At the PBEsol level, neutral C_i in VAu in No. 129 (32-atom cell) shows a mean density of states in a window of roughly ±0.4 eV centred on EF of 1.045 states/eV per atom, a near-EF spin polarization of 1.50 %, a total spin moment ms of the cell of 2.678 μB and a largest atomic spin magnetic moment of 0.255 μB.
At the r2SCAN level, neutral v_Sc (site 3 of 3) in Sc5SbTe5 in No. 2 (33-atom cell) shows a mean density of states in a window of roughly ±0.4 eV centred on EF of 0.322 states/eV per atom.